Simulation summary

Compound	System	Theory	Vibrational frequency of S in the fixed host (lowest of three modes) [cm⁻¹]	Vibrational frequency of S in the fixed host (middle of three modes) [cm⁻¹]	Vibrational frequency of S in the fixed host (highest of three modes) [cm⁻¹]
atomic S on the Si-terminated IrSi(011) surface	axes b < a < c, 1.3 S atoms/nm², most stable site	rev-vdW-DF2	213	231	342